{"compound": "SnPt₂Se₆", "space_group": "C2/m", "method": "PET-MAD-S 1.6+D3(BJ) (machine-learned potential)", "heat of formation [eV per atom]": -0.45}
{"compound": "La2Rh4FeP3", "space_group": "P-4m2", "method": "PBEsol", "heat of formation [eV per atom]": -1.01}
{"compound": "Ba₂Ta₃O₈", "space_group": "C2/m", "method": "PBEsol", "heat of formation [eV per atom]": -2.78}
{"compound": "SrTiSb₂O₈", "space_group": "C2/c", "method": "TPSS", "remark": "doubtful: it includes the strain energy of another functional's geometry", "heat of formation [eV per atom]": -1.97}
{"compound": "Co₇Au₂", "space_group": "P-31m", "method": "r²SCAN", "heat of formation [eV per atom]": 0.19}
{"compound": "Mn₂IrCo₂PdGa₂", "space_group": "Fmm2", "method": "r²SCAN", "heat of formation [eV per atom]": -0.40}
{"compound": "La₂Au₆Si", "space_group": "P-3m1", "method": "optB88-vdW", "heat of formation [eV per atom]": -0.58}
{"compound": "MgIn₂P₂", "space_group": "P6₃/mmc", "method": "r²SCAN", "heat of formation [eV per atom]": -0.41}
{"compound": "Co₃Ir₃Al₅Ge", "space_group": "Cmm2", "method": "rSCAN", "remark": "doubtful: it includes the strain energy of another functional's geometry", "heat of formation [eV per atom]": -0.69}
{"compound": "NaCa2BiO5", "space_group": "Immm", "method": "r²SCAN", "heat of formation [eV per atom]": -2.06}
{"compound": "Al2Se3S2", "space_group": "Cm", "method": "PET-OMAD-S (machine-learned potential)", "heat of formation [eV per atom]": -0.63}
{"compound": "C4H20Al4Cl2P2O6", "space_group": "P-1", "method": "LDA", "remark": "doubtful: it includes the strain energy of another functional's geometry", "heat of formation [eV per atom]": -0.90}